First-principles data

## Ge(100) 2×1 with both atoms of every dimer bearing one H, after 2.3 HF per nm² have adsorbed, removal of one surface atom as GeF2(g), simulation cell with a 1.28 nm² cross-section parallel to the surface
HSE06//r2SCAN+rVV10 results
remark: not checked against measurements; a rebuilt layer, which a real surface needn't reach; an upper bound
lowest-energy removal cost among the sites examined, any ligands taken off the surface: 1.06 eV

## the gas-phase abstraction Si(CH3)3(N(CH3)2) + F → Si(CH3)3(N(CH2)(CH3)) + HF
CCSD(T)//ωB97X-D3(BJ) results
ΔH_rxn at 298 K: -186.3 kJ/mol

## O interstitial in amorphous Ga-Zn-O (Ga:Zn = 2:1), at a site where it rests at charge 0 as a peroxide ion, with O bonded to Ga at 1.89 Å, Ga at 2.00 Å, Zn at 2.45 Å, and O bonded to Zn at 1.97 Å, Ga at 2.07 Å
HISS results
remark: a learned potential made the glass; not checked against measurements, and a related check on crystals missed; a single hole may be bound too weakly; one site in one model
effective electron correlation energy (U): -1.11 eV

## rhombohedral LaAlO3 [R-3c], hydrogen-hydrogen pair (H(i)–H(i)), charge +2, atom: O with 1 H at 0.98 Å, 2 Al at 1.96 to 2.03 Å and 4 La at 2.59 to 3.03 Å, 1.0 Å from the defect
DFT-r2SCAN results
O Bader charge q (ground state): -1.49 e
change in O Bader charge relative to the perfect crystal: 0.06 e

## HfZrO4 [Pc], W on Hf's site next to interstitial H, polar orthorhombic phase, Hf and Zr in alternate (001) planes, charge -1, spin 1, about C1 symmetry, nucleus: Zr with 7 O at 2.04 to 2.26 Å, 3.41 Å from the atom with the most spin
DFT-HSE06 results
remark: not checked against measurements
quadrupole interaction constant eQV_zz/h for zirconium-91: 22.7 MHz
nuclear quadrupole coupling asymmetry η: 0.71

## α-cristobalite SiO2(101) surface with 4.9 single silanols/nm², etch step (*NH)SiF3 + HF(g) + H2O(g) → *NH2 + H2O(g) + SiF4(g) (HF breaking the last Si-N back bond, with H2O as the proton's relay), computational cell spanning 1.63 nm² in the surface plane
r2SCAN+rVV10 results
remark: not checked against measurements; the reference surface relaxed to a lower form
energy of reaction for infinitely separated reactants and products: -0.54 eV
ΔE (separated reactants → adsorbed products): -1.37 eV

## bare (110)-oriented Mo, band of the O-C stretch of CH3 bonded to O (one mode per cell) at the reacting site before the step OMe* → O* + CH3* (earlier: OMe is adsorbed alone), cell covering 1.1 square nanometres
rev-vdW-DF2 results
remark: not checked against measurements
out-of-plane IR intensity per cell: 44 km/mol

## amorphous 4:1:1 indium-gallium-zinc oxide, O atom (neighbours Ga at 1.93 Å (which has 4 O), In at 2.11 Å (5 O), In at 2.13 Å (5 O), In at 2.24 Å (6 O)), quenched, defect-free, sample ID 5, 1 eV broadening applied, energy calibrant: measured ZnO peak
r2SCAN with half a core hole results
remark: such values missed their lab check; a learned potential made the glass
position of the 5th of 5 absorption peaks at the O K edge: 546.6 eV

## the reaction CH3CH(CH3)NC(CH)NCH(CH3)CH3* → CH3CH(CH3)NC(C)NCH(CH3)CH3* + H* on Co/Si-terminated CoSi2(110)
rev-vdW-DF2 results
remark: this method missed its lab check
Ea from the adsorbed reactant: 0.39 eV

## ZB GaAs, vacancy-gallium pair (VAs–GaAs), charge +2, spin 1/2, about Cs symmetry, nucleus: Ga with 1 Ga at 2.35 Å and 2 As at 2.43 to 2.44 Å, 2.35 Å from the atom with the most spin
DFT-HSE06 results
remark: probably depends on the cell's size; the isotropic part lacks core polarization
⁶⁹Ga principal hyperfine coupling constant (smallest in magnitude): -73.7 MHz
⁶⁹Ga A-tensor eigenvalue of intermediate magnitude: -74.2 MHz
⁶⁹Ga principal hyperfine coupling constant (largest in magnitude): -77.9 MHz

## bare WC(0001), ending in W, ordered monolayer of the carboxylic acid C5H10O2 (R-COOH → RCOO* + ½ H2, R = butyl), Γ = 3.9 molecules nm⁻², 2/cell
rev-vdW-DF2 results
remark: not checked against measurements; a carboxylate has bent over, and binds through its carbon too
ΔE_rxn per molecule (vs uncoated surface + gas, negative if favourable): -2.29 eV
area-normalised energy of reaction between the uncoated substrate and the vapour (negative when exothermic): -8.9 eV/nm²

## amorphous 1:4:1 indium-gallium-zinc oxide, Zn atom (bonded to 4 O; 2.58 Å from the defect) at interstitial H (charge -1; as a hydroxyl; nearest metals Ga at 2.3 Å, Zn at 2.6 Å, Ga at 2.6 Å, In at 2.8 Å and Zn at 2.9 Å)
LAK on r2SCAN geometries results
remark: such values missed their lab check; a learned potential made the glass; metals trap two of the electrons, and in HSE06 such forms are almost never as stable as charge +1; includes a lasting rearrangement of the glass
⁶⁷Zn quadrupolar coupling constant C_Q: -26.3 MHz

## molybdenite (MoS2) [P6_3/mmc], titanium-oxygen pair (TiMo–OS), 2H polytype, at the measured lattice, charge -2, atom: Ti with 1 O at 2.02 Å and 5 S at 2.41 to 2.42 Å, part of the defect
PBEsol ΔSCF on r2SCAN geometries results
remark: such values missed their lab check, which had only other elements
Ti 2p core-level binding energy shift relative to substitutional Ti on the Mo site in charge state -2: 0.20 eV

## InGaZnO4 (amorphous), O atom (of those within 4 Å) whose 1s level changes most at an O vacancy (charge +2)
r2SCAN with a full core hole results
remark: such values missed their lab check; a learned potential made the glass; some sites include a lasting rearrangement of the glass
O K-edge NEXAFS centroid shift from the defect-free reference at the same atom, averaged over 11 sites with 1 In, 1 Ga and 2 Zn nearest neighbors: -0.13 eV

## adsorbate-free, TiO2-terminated (001) slab of tetragonal SrTiO3, etch step PF3(g) → F (on 1 Ti) + PF2 (on 1 O and 1 Ti) (PF3 breaking its P-F bond), simulation cell with a 1.21 nm² cross-section parallel to the surface
ωB97M-V//r2SCAN+rVV10 results
remark: not checked against measurements
intrinsic activation energy (relative to the adsorbed reactant): 0.03 eV
transition-state energy relative to the separated reactants: -0.62 eV
backward reaction barrier: 1.63 eV
highest overall barrier between any state and a later state on the energy profile: 0.03 eV

## zinc-blende ZnS [F-43m], phosphorus incorporated on the sulfur sublattice (PS), spin-polarized, total moment 1 μB at charge state 0 and 0 μB at charge state -1
HISS results
remark: the carrier changes its orbital on the way; from an extrapolated curve; such barriers missed their lab check, and real ones can be far lower
classical hole capture barrier at charge -1 from the configuration coordinate diagram: 0.23 eV

## single Ni adatom on monolayer h-BN under 3% of biaxial tension
HSE06//r2SCAN+rVV10 results
remark: the same calculation in r2SCAN+rVV10 missed its lab check on barriers; it may desorb before it hops
ΔE_hop, easy direction: 0.384 eV

## O vacancy close to the Si(001)/HfO2 interface, 1.1 Å into the amorphous HfO2 from interface 1, the upper (001) face of Si against HfO2, total charge 0, reaction: the O vacancy + H2 → 2 H on its cations
r2SCAN + transition-state theory with a kT/h prefactor results
remark: one path at one site in one model; the bonds that change differ from those named; more than one step, with one saddle converged; the reactants have a lower arrangement; not checked against measurements
order of magnitude, log10(k/s⁻¹), of the forward rate with zero-point vibrational energy correction at 125 °C: 6.8
order of magnitude, log10(k/s⁻¹), of the forward rate with zero-point vibrational energy correction at 400 °C: 9.5

## MgF2 surface with (110) orientation, reaction Mg(OH)2* → Mg vacancy + Mg(OH)2(g) at a top Mg atom (originally bonded to 5 F), simulation cell with a 1.58 nm² cross-section parallel to the surface
r2SCAN+rVV10 results
remark: not checked against measurements
ΔE_des of the etch product: 6.37 eV

## Si2CN4 [Aea2], palladium incorporated on the carbon sublattice (PdC)
DFT-r2SCAN results
remark: a lower state may be missing; the spin is unsure
unpaired electron count at charge -4: 0.0

## layered hexagonal (held flat) AlN with Ca on 6.25% of the cation sites and compensating vacancies on 2.08% of the N sites, stress-free, one quasi-random Al45Ca3N47 cell
DFT-PBEsol results
remark: not checked against measurements
lattice parameter a: 3.345 angstrom
cell length c: 4.191 angstrom

## In-Zn-O in the amorphous phase (In:Zn at. ratio 2:1), In atom (neighbours O at 2.08, 2.15, 2.19, 2.25 and 2.61 Å; H at 1.82 Å; nearest metal In at 3.04 Å; 1.82 Å from the defect) at interstitial H (charge -1; as H on metal; nearest metals In at 1.8 Å, In at 1.9 Å, Zn at 2.6 Å, In at 3.2 Å and Zn at 3.5 Å)
HSE06 ΔSCF on r2SCAN geometries results
remark: not checked against measurements; a learned potential made the glass; usually not the lowest form at this charge; without the cell's charged background, about 0.2 eV higher per unit of positive charge
EB(In 3d) − ⟨EB(In 3d, defect-free film)⟩: 0.09 eV

## SnF4 surface with (001) orientation, ligand transfer F* + TiCl4 → Cl* + TiFCl3, which hands Cl to a top Sn atom (originally bonded to 6 F; already with 1 Cl in place of as many F), simulation cell with a 1.65 nm² cross-section parallel to the surface
ωB97M-V//r2SCAN+rVV10 results
remark: not checked against measurements
ΔE_ads before reaction (negative if bound): -0.42 eV
ΔE_rxn (separated reactants → adsorbed products, before desorption): 0.20 eV
overall reaction energy for the lowest-energy surface structure found, separated reactants to separated products: 0.42 eV

## Co [P6_3/mmc], free-standing wire, 1.19 nm across and running along [10-10],, longitudinal transport at 300 K, 46 atoms per period
DFT-PBEsol results
remark: not checked against measurements; a lower magnetic state may have been missed
ballistic conductance at -0.2 eV relative to the Fermi level: 12.4 G₀
ballistic conductance at -0.1 eV relative to the Fermi level: 12.4 G₀
ballistic conductance at +0.1 eV relative to the Fermi level: 12.6 G₀
ballistic conductance at +0.2 eV relative to the Fermi level: 11.4 G₀